Computed values

CaFeO5Sb (#15) by derived from displacements and Berry phases for the dielectric response (r²SCAN+U) → lowest polar vibration 83 cm⁻¹
Cu3GeNa6O12Ti2 (#2) by derived from displacements and Berry phases for the dielectric response (r²SCAN+U) → lowest polar vibration 142 cm⁻¹